When Sc₃Gd₂Rb₅O₁₀ in C2/m is calculated with r2SCAN+rVV10, the bulk elastic modulus is 99 GPa.
We ran r²SCAN on Ga3P6N13 in R3m and found that its magnetic moment is 0.00 μB per atom.
We ran r²SCAN on Mg₃HgS₄O₁₆ in P4̄m2 and found that its magnetic moment is 0.00 μB per atom.
We ran r²SCAN on the (331) face of Pd₆Sr₂Si in Fm3̄m (remark: perhaps lowered by a distortion) and found that its surface energy is 1.26 J/m².